Computed values

intermediate in the aqueous cleavage of the Si-Si bond of SiH2-SiH2 in the ring SiH2(SiH2)5 (a cluster model of amorphous silicon) by HF, 3 further explicit waters, etchant at 1 mol/L, associative path; at this point: adduct by B3LYP-D4/C-PCM -> internuclear distance of the scissile Si–Si bond to the leaving group 2.352 Å, new Si–F bond length 1.897 Å, ∠(new bond, bond to LG) 90 degrees
second transition state in the aqueous oxidation of the Si-Si bond of SiH2(OH)-SiH3 (a cluster model of silicon) by peracetic acid with HF, 3 further explicit waters, etchant at 1 mol/L, its parts already together, multistep oxidation; at this point: Si-O forms, Si-Si breaks, O-O breaks and 3 H transfers by B3LYP-D4/C-PCM -> internuclear distance of the scissile Si–Si bond to the leaving group 2.416 Å, abs(ν_imag) 398 cm^-1
first intermediate in the aqueous oxidation of the Si-Si bond of SiH3-SiH3 (a cluster model of silicon) by HO2⁻, no further explicit waters, etchant at 1 mol/L, multistep oxidation; at this point: with the bond whole by B3LYP-D4/C-PCM -> internuclear distance of the scissile Si–Si bond to the leaving group 2.371 Å
first intermediate in the aqueous cleavage of the Si-Si bond of SiH(SiH3)F-SiH3 (a cluster model of silicon) by water (helped by H3PO4), 3 further explicit waters, etchant at 1 mol/L, associative path; at this point: adduct by B3LYP-D4/C-PCM -> internuclear distance of the scissile Si–Si bond to the leaving group 2.474 Å, new Si–O bond length 1.736 Å, ∠(new bond, bond to LG) 92 degrees